We ran harmonic transition-state theory on rev-vdW-DF2 on the reaction Rh(Me-amd)(CO)2* → Rh(Me-amd)(CO)* + CO* on Rh(111) precovered with 5.7 NH per nm² (1.57 nm² cell, Me-amd: N,N'-dimethylacetamidinate) (remark: this method missed its lab check on clean surfaces' barriers; may be too fast, as any rise to the separated fragments isn't counted) and found that its base-10 logarithm of the forward reaction rate constant in s⁻¹ at 200 °C is 10.3, its base-10 logarithm of the forward reaction rate constant in s⁻¹ at 300 °C is 10.8, its base-10 logarithm of the forward reaction rate constant in s⁻¹ at 400 °C is 11.1 and its log10(reaction probability per collision from the gas) at 300 °C, site blocking by the layer ignored is 0.0. When the cleavage of HCOOH* into HCOO* and H* on the (111) face of iridium predosed with 2.5 Me-amd per square nanometre (1.61 nm² cell, Me-amd: N,N'-dimethylacetamidinate) is calculated with harmonic transition-state theory on r2SCAN+rVV10//rev-vdW-DF2 (remark: the same calculation in rev-vdW-DF2 missed its lab check on clean surfaces' barriers; the barrier may be too high, as the path starts above the reactants' lowest state), the base-10 logarithm of the forward reaction rate constant in s⁻¹ at 200 °C is 9.7, the base-10 logarithm of the forward reaction rate constant in s⁻¹ at 300 °C is 10.0, the base-10 logarithm of the forward reaction rate constant in s⁻¹ at 400 °C is 10.2 and the log10 of the reverse reaction rate per site in s⁻¹ at unit coverages and 300 °C is 4.6. When the reaction CH3C(CH2)CH2* → tmm* + H* on Al-terminated NiAl(100) (tmm: trimethylenemethane) is calculated with harmonic transition-state theory on rev-vdW-DF2 (remark: this method missed its lab check on barriers), the base-10 logarithm of the forward reaction rate constant in s⁻¹ at 200 °C is 5.7, the base-10 logarithm of the forward reaction rate constant in s⁻¹ at 300 °C is 7.0, the base-10 logarithm of the forward reaction rate constant in s⁻¹ at 400 °C is 7.9 and the log10 of the reverse reaction rate per site in s⁻¹ at unit coverages and 300 °C is 0.7. When the reaction SiCl2N(CH3)2* → N(CH3)2* + SiCl2* on Mo/Si-terminated tetragonal MoSi2(110) is calculated with harmonic transition-state theory on optB88-vdW//rev-vdW-DF2 (remark: the same calculation in rev-vdW-DF2 missed its lab check on barriers), the base-10 logarithm of the forward reaction rate constant in s⁻¹ at 200 °C is 3.4, the base-10 logarithm of the forward reaction rate constant in s⁻¹ at 300 °C is 5.2, the base-10 logarithm of the forward reaction rate constant in s⁻¹ at 400 °C is 6.4 and the log10 of the reverse reaction rate per site in s⁻¹ at unit coverages and 300 °C is 6.9. When the reaction HfCp2N* + H* → HfCpN* + CpH* on Hf/N-terminated HfN(100) is calculated with harmonic transition-state theory on optB88-vdW//rev-vdW-DF2 (remark: the same calculation in rev-vdW-DF2 missed its lab check on barriers; an adsorbate's ring lies on the surface, and has nearly left its metal; the saddle is only one stage's, and another may be higher; the barrier may be far too high, as the path may not begin at the reactant's lowest pose; DFT didn't follow the whole path), the log10 of the forward rate constant in site⁻¹ s⁻¹ at 200 °C and unit coverages is -11.2, the log10 of the forward rate constant in site⁻¹ s⁻¹ at 300 °C and unit coverages is -6.9 and the log10 of the forward rate constant in site⁻¹ s⁻¹ at 400 °C and unit coverages is -3.9. When the reaction Co(tmeda)Cl2* → CoCl2* + tmeda* on Si-terminated CoSi2(111) precovered with 2.7 N(CH3)2 per nm² (1.49 nm² cell, tmeda: tetramethylethylenediamine) is calculated with harmonic transition-state theory on rev-vdW-DF2 (remark: this method missed its lab check on clean surfaces' barriers; a bond is so stretched that an adsorbate may be little more than its pieces; includes a transfer of charge that depends on the cell, and is probably overstated; DFT didn't follow the whole path; may be too fast, as any rise to the separated fragments isn't counted; further bonds break past the saddle), the base-10 logarithm of the forward reaction rate constant in s⁻¹ at 200 °C is 7.5, the base-10 logarithm of the forward reaction rate constant in s⁻¹ at 300 °C is 8.8 and the base-10 logarithm of the forward reaction rate constant in s⁻¹ at 400 °C is 9.7. When the reaction Ru(PhEt)(chd)* + O* → Ru(chd)* + cyclo[C(CH2CH3)(O)CHCHCHCHCH]* on Ru(0001) precovered with 5.0 O per nm² (1.59 nm² cell, PhEt: ethylbenzene, chd: 1,3-cyclohexadiene) is calculated with harmonic transition-state theory on r2SCAN+rVV10//rev-vdW-DF2 (remark: the same calculation in rev-vdW-DF2 missed its lab check on clean surfaces' barriers; only an estimate, as no saddle converged; may be too fast, as any rise to the separated fragments isn't counted), the log10 of the forward rate constant in site⁻¹ s⁻¹ at 200 °C and unit coverages is -12.5, the log10 of the forward rate constant in site⁻¹ s⁻¹ at 300 °C and unit coverages is -7.9 and the log10 of the forward rate constant in site⁻¹ s⁻¹ at 400 °C and unit coverages is -4.6. We ran harmonic transition-state theory on RPBE//rev-vdW-DF2 on the elementary step SiH<sub>2</sub>I<sub>2</sub>* → SiH<sub>2</sub>I* + I* on the Si termination of Mo<sub>3</sub>Si(110) at 17.0 nm⁻² O precoverage (1.35 nm² cell) (remark: the surface itself rearranges; the layer rearranges into a lower form than its reference; it may split as it lands; the layer has a lower arrangement that the search missed; counts from the reactant's rearranged layer; the top may be too high, as its layer is in a higher form than the reactant's; the search may have missed a lower arrangement of the layer; may include a further rebuilding of the surface; only an estimate, as no saddle converged) and found that its base-10 logarithm of the forward reaction rate constant in s⁻¹ at 200 °C is -4.6, its base-10 logarithm of the forward reaction rate constant in s⁻¹ at 300 °C is -1.5 and its base-10 logarithm of the forward reaction rate constant in s⁻¹ at 400 °C is 0.6. When the HfSi(210) surface reaction SiClI* → SiI* + Cl* (Si-terminated slab, cell edges b < c < a) is calculated with harmonic transition-state theory on rev-vdW-DF2 (remark: this method missed its lab check on barriers), the base-10 logarithm of the forward reaction rate constant in s⁻¹ at 200 °C is 11.6, the base-10 logarithm of the forward reaction rate constant in s⁻¹ at 300 °C is 11.8, the base-10 logarithm of the forward reaction rate constant in s⁻¹ at 400 °C is 11.9 and the log10 of the reverse reaction rate per site in s⁻¹ at unit coverages and 300 °C is 9.6. We ran harmonic transition-state theory on RPBE//rev-vdW-DF2 on the bond-breaking step that turns adsorbed RuCl3 into adsorbed RuCl2 plus chlorine adatom on Al/Ru-terminated RuAl(110) and found that its base-10 logarithm of the forward reaction rate constant in s⁻¹ at 200 °C is 12.2, its base-10 logarithm of the forward reaction rate constant in s⁻¹ at 300 °C is 12.3, its base-10 logarithm of the forward reaction rate constant in s⁻¹ at 400 °C is 12.3 and its log10 of the reverse reaction rate per site in s⁻¹ at unit coverages and 300 °C is 6.9. When SiH<sub>3</sub>CH<sub>3</sub>(ads) → SiH<sub>2</sub>CH<sub>3</sub>(ads) + H(ads) on Ti<sub>5</sub>Si<sub>3</sub>(0001) with mixed Si/Ti termination is calculated with harmonic transition-state theory on r2SCAN+rVV10//rev-vdW-DF2 (remark: the same calculation in rev-vdW-DF2 missed its lab check on barriers; run without spin, with rev-vdW-DF2's change with spin added; the program warned about an electronic state; it probably has a faster way to split), the base-10 logarithm of the forward reaction rate constant in s⁻¹ at 200 °C is 8.3, the base-10 logarithm of the forward reaction rate constant in s⁻¹ at 300 °C is 9.2, the base-10 logarithm of the forward reaction rate constant in s⁻¹ at 400 °C is 9.8, the log10 of the reverse reaction rate per site in s⁻¹ at unit coverages and 300 °C is -0.6 and the log10 of the reaction probability per incident gas molecule at 300 °C is 0.0. When the dissociation of adsorbed Si<sub>2</sub>Cl<sub>6</sub> into adsorbed SiCl<sub>2</sub>SiCl<sub>3</sub> and Cl on the Si-terminated C54-TiSi<sub>2</sub>(111) surface precovered with 3.7 CH<sub>3</sub>CH(CH<sub>3</sub>)O/nm² (1.36 nm² cell) is calculated with harmonic transition-state theory on rev-vdW-DF2 (remark: this method missed its lab check on clean surfaces' barriers; the surface itself rearranges; the barrier may be too low, as DFT didn't follow the whole path; may be too fast, as any rise to the separated fragments isn't counted), the base-10 logarithm of the forward reaction rate constant in s⁻¹ at 200 °C is 4.8, the base-10 logarithm of the forward reaction rate constant in s⁻¹ at 300 °C is 6.3, the base-10 logarithm of the forward reaction rate constant in s⁻¹ at 400 °C is 7.3 and the log10(reaction probability per collision from the gas) at 300 °C, site blocking by the layer ignored is -6.1. We ran harmonic transition-state theory on RPBE//rev-vdW-DF2 on the reaction Ni(CH2CHCH2)(Cp)* → Ni(CH2CHCH2)* + (Cp)* on Ni-terminated δ-Ni2Si(100) (axes b < a < c) precovered with 1.9 CH2CHCH2 per nm² (1.05 nm² cell) (remark: the layer rearranges into a higher form than its reference, and a lower one may exist; an adsorbate's ring lies on the surface, and has nearly left its metal; may be too fast, as any rise to the separated fragments isn't counted; the reactant is unbound in this method, so this means little) and found that its base-10 logarithm of the forward reaction rate constant in s⁻¹ at 200 °C is 11.6, its base-10 logarithm of the forward reaction rate constant in s⁻¹ at 300 °C is 11.9 and its base-10 logarithm of the forward reaction rate constant in s⁻¹ at 400 °C is 12.0. We ran harmonic transition-state theory on RPBE//rev-vdW-DF2 on the reaction Cu(vtms)* → Cu* + vtms* on Al/Cu-terminated θ-CuAl2(101) (vtms: vinyltrimethylsilane, SiC5H12) (remark: the saddle has no imaginary mode on a rigid slab) and found that its base-10 logarithm of the forward reaction rate constant in s⁻¹ at 200 °C is 7.3, its base-10 logarithm of the forward reaction rate constant in s⁻¹ at 300 °C is 8.1, its base-10 logarithm of the forward reaction rate constant in s⁻¹ at 400 °C is 8.7 and its log10 of the reverse reaction rate per site in s⁻¹ at unit coverages and 300 °C is 7.9. When the reaction Al(C2H5)(Cp)* → Al(Cp)* + C2H5* on Al-terminated Ni2Al3(10-11) is calculated with harmonic transition-state theory on optB88-vdW//rev-vdW-DF2 (remark: the same calculation in rev-vdW-DF2 missed its lab check on barriers; an adsorbate's ring lies on the surface, and has nearly left its metal; the barrier may be far too high, as the path may not begin at the reactant's lowest pose), the base-10 logarithm of the forward reaction rate constant in s⁻¹ at 200 °C is 5.5, the base-10 logarithm of the forward reaction rate constant in s⁻¹ at 300 °C is 6.7 and the base-10 logarithm of the forward reaction rate constant in s⁻¹ at 400 °C is 7.6. When the ZrI* → Zr* + I* step on ZrSi<sub>2</sub>(021) terminated by Si (axes c < a < b) is calculated with harmonic transition-state theory on r2SCAN+rVV10//rev-vdW-DF2 (remark: the same calculation in rev-vdW-DF2 missed its lab check on barriers), the base-10 logarithm of the forward reaction rate constant in s⁻¹ at 200 °C is -0.7, the base-10 logarithm of the forward reaction rate constant in s⁻¹ at 300 °C is 1.6, the base-10 logarithm of the forward reaction rate constant in s⁻¹ at 400 °C is 3.2 and the log10 of the reverse reaction rate per site in s⁻¹ at unit coverages and 300 °C is 5.6. We ran harmonic transition-state theory on rev-vdW-DF2 on the reaction CH2CCH2* + O* → CH2CCH* + OH* on Pt(111) (remark: this method missed its lab check on barriers) and found that its log10 of the forward rate constant in site⁻¹ s⁻¹ at 200 °C and unit coverages is 0.7, its log10 of the forward rate constant in site⁻¹ s⁻¹ at 300 °C and unit coverages is 2.8, its log10 of the forward rate constant in site⁻¹ s⁻¹ at 400 °C and unit coverages is 4.3 and its log10 of the reverse reaction rate per site in s⁻¹ at unit coverages and 300 °C is 2.9. When the reaction AlH(N(CH3)2)* → AlH* + N(CH3)2* on Al/Cu-terminated η2-CuAl(001) (axes b < c < a) is calculated with harmonic transition-state theory on RPBE//rev-vdW-DF2, the base-10 logarithm of the forward reaction rate constant in s⁻¹ at 200 °C is 3.2, the base-10 logarithm of the forward reaction rate constant in s⁻¹ at 300 °C is 4.9, the base-10 logarithm of the forward reaction rate constant in s⁻¹ at 400 °C is 6.0 and the log10 of the reverse reaction rate per site in s⁻¹ at unit coverages and 300 °C is 7.3. When MoO<sub>2</sub>I<sub>2</sub>(a) → MoO<sub>2</sub>I(a) + I(a) on the Mo(110) surface with a preadsorbed zinc density of 14.3 atoms/nm² (1.12 nm² cell) is calculated with harmonic transition-state theory on rev-vdW-DF2 (remark: this method missed its lab check on clean surfaces' barriers; an adsorbed state may be short-lived; it may split as it lands; may be too fast, as any rise to the separated fragments isn't counted), the base-10 logarithm of the forward reaction rate constant in s⁻¹ at 200 °C is 12.0, the base-10 logarithm of the forward reaction rate constant in s⁻¹ at 300 °C is 12.1 and the base-10 logarithm of the forward reaction rate constant in s⁻¹ at 400 °C is 12.1. We ran harmonic transition-state theory on RPBE//rev-vdW-DF2 on SiH<sub>2</sub>I<sub>2</sub>* → SiHI<sub>2</sub>* + H* on Ni/Si-terminated NiSi(111) with 2.6 preadsorbed PF<sub>3</sub> per nm² (1.16 nm² cell) (remark: it may split as it lands; the barrier may be too high, as the path starts above the reactants' lowest state; the layer rearranges into a higher form than its reference, and a lower one may exist; the reactant is unbound in this method, so this means little) and found that its base-10 logarithm of the forward reaction rate constant in s⁻¹ at 200 °C is 0.8, its base-10 logarithm of the forward reaction rate constant in s⁻¹ at 300 °C is 2.8 and its base-10 logarithm of the forward reaction rate constant in s⁻¹ at 400 °C is 4.2. When the Al(C<sub>2</sub>H<sub>5</sub>)<sub>3</sub>F* → Al(C<sub>2</sub>H<sub>5</sub>)<sub>2</sub>F* + C<sub>2</sub>H<sub>5</sub>* step on Al-terminated D0₂₃ ZrAl<sub>3</sub>(110) is calculated with harmonic transition-state theory on r2SCAN+rVV10//rev-vdW-DF2 (remark: the same calculation in rev-vdW-DF2 missed its lab check on barriers), the base-10 logarithm of the forward reaction rate constant in s⁻¹ at 200 °C is 6.6, the base-10 logarithm of the forward reaction rate constant in s⁻¹ at 300 °C is 7.8, the base-10 logarithm of the forward reaction rate constant in s⁻¹ at 400 °C is 8.7 and the log10 of the reverse reaction rate per site in s⁻¹ at unit coverages and 300 °C is 3.8. We ran harmonic transition-state theory on rev-vdW-DF2 on the elementary step SiH<sub>3</sub>Cl* → SiH<sub>2</sub>Cl* + H* on the Si termination of TaSi<sub>2</sub>(10-12) at 15.7 nm⁻² F precoverage (1.53 nm² cell) (remark: this method missed its lab check on clean surfaces' barriers; the surface itself rearranges; the layer rearranges into a lower form than its reference; an adsorbed state may be short-lived; it may split as it lands; the layer has a lower arrangement that the search missed; counts from the reactant's rearranged layer; the top may be too high, as its layer is in a higher form than the reactant's; the search may have missed a lower arrangement of the layer; may include a further rebuilding of the surface; the saddle is mainly another motion than the bond's breaking) and found that its base-10 logarithm of the forward reaction rate constant in s⁻¹ at 200 °C is -1.7, its base-10 logarithm of the forward reaction rate constant in s⁻¹ at 300 °C is 0.4 and its base-10 logarithm of the forward reaction rate constant in s⁻¹ at 400 °C is 1.9. We ran harmonic transition-state theory on rev-vdW-DF2 on the CH<sub>3</sub>CH(CH<sub>2</sub>)CH<sub>3</sub> dissociation step Al(CH<sub>3</sub>CH(CH<sub>2</sub>)CH<sub>3</sub>)3* → Al(CH<sub>3</sub>CH(CH<sub>2</sub>)CH<sub>3</sub>)2* + CH<sub>3</sub>CH(CH<sub>2</sub>)CH<sub>3</sub>* on Al/Sc-terminated Al<sub>3</sub>Sc(111), Br precoverage 6.9 nm⁻² (2.03 nm² cell) (remark: this method missed its lab check on clean surfaces' barriers; may be too fast, as any rise to the separated fragments isn't counted) and found that its base-10 logarithm of the forward reaction rate constant in s⁻¹ at 200 °C is -0.4, its base-10 logarithm of the forward reaction rate constant in s⁻¹ at 300 °C is 1.7, its base-10 logarithm of the forward reaction rate constant in s⁻¹ at 400 °C is 3.1 and its log10(reaction probability per collision from the gas) at 300 °C, site blocking by the layer ignored is -10.2.